the reaction Mo(C6H6)* + O* → Mo* + cyclo[CH(O)CHCHCHCHCH]* on Mo(111) was studied in rev-vdW-DF2 (remark: this method puts whole depositions too far uphill), where its reaction energy (each species adsorbed separately) equals 1.60 eV.
Within rev-vdW-DF2, cyclo[C(C(C)(CH2))CHCHCCHCH]_ad + O_ad → cyclo[C(C(C)(CH))CHCHCCHCH]_ad + OH_ad on the (10-11) surface of Ru (remark: not checked against measurements) is found to have a reaction energy (each species adsorbed separately) of 0.57 eV.
CC(O)O(a) → CO2(a) + C(a) on the iridium (211) surface was studied in rev-vdW-DF2 (remark: not checked against measurements), where its reaction energy (each species adsorbed separately) equals -0.03 eV.
Within rev-vdW-DF2//r2SCAN+rVV10, the reaction Ru(EtCp)(NC4H4) → C11H12NRu* + H* (by C-H scission; Ru(EtCp)(NC4H4) = (ethylcyclopentadienyl)(pyrrolyl)ruthenium) on bare C54-TiSi2(001) (1.57 nm² cell) (remark: not checked against measurements; its electronic state is in doubt; other bonds change too; the slab has a lower form) is found to have a reaction energy (from the separated reactants to the adsorbed products) of -3.62 eV.
The reaction [C2H3O2]* + Hf(MeCp)2Me(OMe) → Me* + [C2H3O2]Hf(MeCp)2(OMe) (Hf(MeCp)2Me(OMe) = methoxo(methyl)bis(methylcyclopentadienyl)hafnium) at a full inhibitor layer of acetic acid (bound by AcOH + OH* → C2H3O2* + H2O; 3.4 per nm²) on a-SiO2 (4.1 OH/nm²) (1.45 nm² of surface per supercell) was studied in HSE06-D3(BJ)//r2SCAN+rVV10 (remark: not checked against measurements; one patch of a glass that a learned potential made; the separated products may be too high; the slab has a lower form), where its reaction energy (from the separated reactants to the separated products) equals -0.59 eV.
the conversion of one adsorbed C2H2 to 2 adsorbed CH species on the rhodium (111) surface precovered by CO at an areal density of 6.0 per nm² (slab area 1.01 × 10⁻¹⁴ cm² per cell) was studied in rev-vdW-DF2 (remark: not checked against measurements), where its reaction energy (each species adsorbed separately) equals -0.35 eV.